DFT results

- ScInN₂ (#12): PET-MAD-S 1.6 (machine-learned potential) B_0 193 GPa